DFT results

Formula  Space group  System  observed  Theory  Result
V2Ga  No. 129  -  -  r2SCAN  magnetic moment 0.35 μB/atom
Zr36Cd18N19  No. 156  -  -  r2SCAN  formation energy -1.07 eV/atom
WN2  Fd-3m  -  -  r²SCAN+rVV10  bulk modulus 132 GPa
GeF2(001) surface  No. 19  -  -  r²SCAN+rVV10  surface energy 0.28 J/m2
Pb31TeSe32  No. 12  -  -  HSEsol  magnetic moment 0.00 μB/atom
Co3AlSi5(010) surface  No. 44  nonmagnetic calculation  -  r2SCAN  surface energy 1.91 J/m2
Y3Zn  No. 62  -  -  r2SCAN  density 4.80 g/cm³; energy above competing phases 41 meV/atom; cohesive energy 3.62 eV/atom; states at Fermi level 0.46 per eV per atom
BaLa6ThAs7S  P4/mmm  -  -  r²SCAN+rVV10  surface energy of the lowest termination of the easiest face 0.41 J/m²; work function of the lowest termination of the easiest face 1.85 eV
MgHgSi2N4(100) surface  No. 82  -  -  r2SCAN  surface energy 2.56 J/m2
Hf2Zr6C5O4  C2/m  -  -  r2SCAN  density 7.73 g/cm³; energy above competing phases 59 meV/atom; cohesive energy 7.60 eV/atom; states at Fermi level 0.20 per eV per atom
WRh4Zn3  No. 123  -  -  r2SCAN  volume 13.7 Å³/atom
Zn16PdTi15O48  No. 146  -  -  r²SCANh  computed band gap with spin-orbit coupling 3.33 eV; density 5.34 g/cm³; energy above competing phases 15 meV/atom
Co7AsP3  No. 139  -  -  r2SCAN  mean surface energy of the equilibrium shape 0.85 J/m²; share of the equilibrium shape on its main form of face 72 %; flatness of the equilibrium shape 5.29; elongation of the equilibrium shape 1; sphericity of the equilibrium shape 0.61; formation energy of a 5 nm particle -0.241 eV per atom
CsBeScSe3  Cmcm  As on Se's site  -  the study of a defect (r²SCAN, along one configuration coordinate)  width of the defect's emission band at half its height, at 300 K 0.43 eV; defect's Huang-Rhys factor 15.8
Ca2NbO4  No. 61  -  -  r2SCAN  largest atomic moment 0.40 μB; magnetisation 0.00 T; lead of parallel spins over the best other order -13 meV per magnetic atom
4H-InN  -  start: HSE06  InN (wurtzite, P63mc): band gap 0.7 eV (298 K, approximate)  G0W0@HSE06  least direct gap by G0W0 from HSE06 0.77 eV; excess of the least direct gap over the band gap by G0W0 from HSE06 0.00 eV
BeSi2CN2  No. 8  -  -  HSE06  computed band gap 3.71 eV
ScNb2Os4Al(312) surface  No. 123  -  -  r2SCAN  surface energy 3.11 J/m2
RuN2  Pnnm  (001) surface  -  r2SCAN  surface energy 1.49 J/m2
AgScHfSe4  No. 6  -  -  HSE06  magnetic moment 0.00 μB/atom
TiSnO3  No. 182  -  -  r²SCAN+rVV10  barrier to sliding 4.02 meV/Å²; barrier to sliding, at the harder gap if there are two 4.02 meV/Å²
Ca4Al2Si2O11  No. 5  -  -  r2SCAN  density 3.62 g/cm³; energy above competing phases 34 meV/atom; cohesive energy 6.24 eV/atom
BaAg2SiS4  No. 121  -  -  r²SCAN+rVV10  volume 22.6 Å³/atom
K2Ca(SO4)2  No. 166  -  -  HSE06  computed band gap 7.93 eV